First-principles data

In6 Ir1 Sr1 (space group #51)
functional: r²SCAN
N(E) within ~0.4 eV of EF: 0.291 states/eV per atom

Ga7 P3 Sb4 (space group #8), neutral phosphorus-on-gallium antisite (site 4 of 7), 42-atom cell, from the pure elements
functional: AM05
remark: doubtful: it includes the strain energy of another functional's geometry
formation enthalpy: 1.87 eV

Co3 Ga1(100) surface (space group #139), 7.2 Å film
functional: r²SCAN
mean nearest-neighbour (NN) spacing: 2.498 Å
film thickness t from the outermost nuclear positions: 5.573 Å
smallest interatomic separation: 2.492 Å

In4Ga3As2Sb5 (space group P1), neutral As vacancy (next to 4 Ga and 2 In), 28-atom cell
functional: r²SCAN
N(E) within ~0.4 eV of EF: 0.419 states/eV per atom

Ag1 Ba1 Sb1 Se3 (space group #11)
functional: r²SCAN
formation energy per atom: -0.94 eV/atom

Fe1 Ga1 Mn2 (space group #225)
functional: PBEsol
bulk modulus B: 180 GPa

Au1 Cl2 K1(100) surface (space group #12), 12.2 Å film
functional: GAM
E_vac − E_CBM: 2.88 eV

H6 Ir1 K2 Na1 (space group #225)
functional: SevenNet-l3i5 (machine-learned potential)
remark: without LO-TO splitting
top zone-centre optical mode: 2083 1/cm